[PBE+D2] rock-salt LiCl, +1.6% biaxial strain in the (110) plane: calculated smallest direct gap = 6.357 eV; vs lab value: unstrained LiCl (NaCl structure, Fm-3m): band gap = 9.3 eV
[r²SCAN] Hg1 Mg5 O6 [#12] (remark: doubtful: it includes the strain energy of another functional's geometry): formation energy = -2.47 eV/atom
[SevenNet-0+D3(BJ) (machine-learned potential)] ordered AlSe₀.₇₅S₀.₂₅ [#156] (remark: without LO-TO splitting): highest zone-center phonon frequency = 493 cm-1
[GGA-PBEsol] PdCo3 [P-6m2]: density of states within about 0.2 eV of the Fermi level = 0.977 states/eV per atom, mean Fermi velocity = 3.043 10⁵ m/s, spin polarisation near the Fermi level = -68.15 %, largest spin moment on one atom = 1.838 μB
[GGA-PBE] O2 Te1 Zn3 [#44]: density = 5.943 g/cm³, mean distance to the nearest neighbour = 2.123 Å, lattice constant a = 3.631 Å, lattice constant b = 10.92 Å, lattice constant c = 5.012 Å, mean distance from the Te site to its 4 nearest neighbours = 2.639 Å
[GGA-PBEsol] Al2 Ni1 Ru1 [#123], +1% biaxial strain in the (110) plane: volume = 12.7 Å³/atom
[GGA-PBEsol] cubic RbCdF3 [Pm-3m]: calculated smallest direct gap = 4.458 eV
[MACE-MPA-0 (machine-learned potential)] InSn [P63/mmc] (remark: doubtful: it relaxed to a cell whose proportions differ from the given one's by over 8%): volume = 29.7 Å³/atom
[GGA-PBE] Hf1 N2 Nb1 [#187]: elastic constant C13 = 143.3 GPa, elastic constant C33 = 566.5 GPa, elastic constant C44 = 131.2 GPa, Poisson's ratio (Hill average) = 0.259, longitudinal speed of sound in a polycrystal = 6.707 km/s, transverse speed of sound in a polycrystal = 3.823 km/s
[PBE+D3(BJ)] S3 Te1 Ti1 W1 [#156] (remark: doubtful): spin polarisation near the Fermi level = 39.10 %
[MACE-MPA-0 (machine-learned potential)] Cs3 O8 Ta1 [#121]: formation energy = -1.62 eV/atom
[rev-vdW-DF2] P1 Pb1 Sb1 Si1 [#160]: lowest optical phonon at the zone centre (negative if imaginary) = 42.09 cm⁻¹